First-principles data

Calculations on Gd substituting for Hf paired with an O vacancy at the 180° domain wall on (010) in polar orthorhombic (Pca2₁) HfO2 (tetragonal distortion in phase across the boundary, polar layers not offset, net charge +1, pair at nonpolar parent coordinates (0, 0, 0) and (0.25, -0.25, 0.25), O site of coordination number 3, 53 Å² of boundary per pair) with HSE06 on r²SCAN+rVV10 geometries (remark: not checked against measurements; uncorrected for its images' field, which can attract the wall; the defect changes its form as the wall passes) yield a size of its energy difference between the two domains of 0.074 eV.

Calculations on an O atom (of a hydroxyl; neighbours Ga at 1.96 Å (which has 4 O), In at 2.28 Å (5 O), In at 2.35 Å (5 O); H at 0.972 Å; 0.97 Å from the defect) at interstitial H (charge +1; as a hydroxyl; nearest metals Ga at 2.4 Å, In at 2.7 Å, In at 2.7 Å, Ga at 2.9 Å and Ga at 3.1 Å) in a-In–Ga–Zn–O with cation ratio In:Ga:Zn = 4:1:1 (1 eV smearing, energy calibration from the experimental ZnO peak position) with r²SCAN with a full core hole (remark: such values missed their lab check; a learned potential made the glass) yield an onset of the O K-edge absorption (where the cross-section reaches 0.25 Mb) of 534.05 eV, a centroid of the O K-edge absorption (over 528 to 548 eV) of 539.25 eV, a peak energy of the O K-edge absorption (1st of 2 peaks) of 535.9 eV and a peak energy of the O K-edge absorption (2nd of 2 peaks) of 539.4 eV.

Calculations on the sodium-gallium pair (Na_Zn–Ga_Zn) in zinc(II) oxide (charge 0, atom: Na with 4 O at 2.16 to 2.21 Å, part of the defect) with PBEsol ΔSCF on r²SCAN geometries (remark: such values missed their lab check, which had only other elements) yield a core-level Na 1s binding-energy shift (relative to Na on Zn's site at charge -1) of 0.50 eV.

With GGA-PBEsol, we obtain for oxygen-deficient Mg-doped rutile TiO2 (1 Ti-site Mg and 1 O vacancy in 8 f.u.) (most stable candidate in the search, (101) layer of P1 symmetry locked in plane to the MoO2 lattice) (remark: not checked against measurements; for one orientation of the dopants) a lowest zone-center optical phonon (23-atom cell, no LO-TO splitting) of 70 cm-1 and a highest zone-center optical phonon (23-atom cell, no LO-TO splitting) of 858 cm-1.

Calculations on an oxygen vacancy in an O-rich Mo(110)/a-Al2O3/Mo(110) stack (6.2 additional O per nm²) (distance to the outermost electrode plane 1.2 Å, interface 1, neighbours: 1 Al, 3 Mo, sheet density 8.9×10¹³ cm⁻²) with GGA-PBEsol (remark: one site in one model) yield a number of Bader electrons that the electrode gains from the defect of 0.99.

Calculations on interstitial Mg in ZnInGaO4 (R3m) (ordered model, charge +2, no free-carrier scattering, averaged over directions) with HSE06 (partly with r²SCAN force constants) + T-matrix and Boltzmann transport (remark: the same calculation in r2SCAN missed its lab check on dopants that give free carriers; the defect's scattering is probably a little low; the real, disordered material conducts heat much less well) yield a lattice thermal conductivity at 300 K (1e17 defects/cm³) of 25.4 W/(m K), a lattice thermal conductivity at 300 K (1e18 defects/cm³) of 25.3 W/(m K), a lattice thermal conductivity at 300 K (1e19 defects/cm³) of 24.4 W/(m K), a lattice thermal conductivity at 300 K (1e20 defects/cm³) of 20.0 W/(m K) and a lattice thermal conductivity at 300 K (1e21 defects/cm³) of 11.9 W/(m K).

With r2SCAN meta-GGA, we obtain for an In atom (with a share of the trapped electrons; neighbours O at 2.10, 2.17, 2.18, 2.41 and 2.41 Å; nearest metal In at 3.04 Å; 2.58 Å from the defect) at an O vacancy holding one H (charge -1; as H on metal; the missing O was bonded to 3 In and 1 Zn; nearest metals In at 1.7 Å, Zn at 2.1 Å, In at 2.5 Å, In at 2.6 Å and In at 3.4 Å) in a-In–Ga–Zn–O with cation ratio In:Ga:Zn = 5:1:3 (remark: not checked against measurements; a learned potential made the glass; it may ionize in a larger cell; metals trap two of the electrons, and in HSE06 such forms are almost never as stable as charge +1; without the cell's charged background, about 0.2 eV higher per unit of positive charge; with the core hole its sign may differ) an initial-state In 1s binding-energy shift (relative to its element's mean in the defect-free film) of -0.02 eV and an initial-state In 1s binding-energy shift (relative to the same atom without the defect) of -0.25 eV.

With HSE06 on r²SCAN geometries, we obtain for an O atom (bonded to 2 In and 1 Ga; 3.07 Å from the defect) at an O vacancy (charge +2; the missing O was bonded to 3 In and 1 Ga; nearest metals In at 2.0 Å, In at 2.4 Å, In at 2.7 Å, Ga at 2.9 Å and In at 3.2 Å) in a-In–Ga–Zn–O with cation ratio In:Ga:Zn = 4:2:3 (remark: such values missed their lab check; a learned potential made the glass) a quadrupole coupling C_Q of ¹⁷O of 4.72 MHz.

Calculations on Ge-doped m-ZrO2 (P21/c, 6.25% of cation sites) with layer-by-layer dopant filling of adjacent cation planes normal to the polar phase's c axis (Zr30Ge2O64 supercell, cell shape and volume relaxed to zero stress) with r2SCAN meta-GGA (remark: not checked against measurements) yield a computed band gap (counting any defect levels) of 4.10 eV.

With PBE0-D3(BJ)//ωB97X-D3(BJ), we obtain for the gas-phase dissociative ionization e⁻ + V(O)Me2 → V(O)Me⁺ + CH3 + 2 e⁻ (remark: not checked against measurements) a thermochemical threshold energy at 0 K of 10.22 eV.

Calculations on a hydrogen interstitial (H_i) in gallium(III) phosphide (charge -1, defect conc. 1E20 cm-3, w/o free-carrier scattering) with PBEsol (partly with r²SCAN force constants) + T-matrix and Boltzmann transport (remark: the same calculation in r2SCAN missed its lab check on dopants that give free carriers; the defect's scattering is probably a little low; may not be converged in the phonon mesh) yield a reduction of the lattice thermal conductivity at 300 K of 64 % and an added thermal resistivity at 300 K of 18 m K/kW.

With ωB97X-D3(BJ), we obtain for the product complex of the gas-phase reaction Ti(N(CH3)2)4 + cyclo[NHSiH2NHSiH2] → Ti(cyclo[NSiH2NHSiH2])(N(CH3)2)3 + HN(CH3)2 (singlet; second reactant: a molecular model of a silazane ring of two Si; surface modeled: silicon nitride) a Ti-Si distance (additional bond between the two reactants) of 2.84 Å, a Ti-Si Mayer bond order (additional bond between the two reactants) of 0.15, a N-Si distance (additional bond between the two reactants) of 2.03 Å, a N-Si Mayer bond order (additional bond between the two reactants) of 0.51 and a total Hirshfeld charge on the first reactant's atoms of 0.37 e.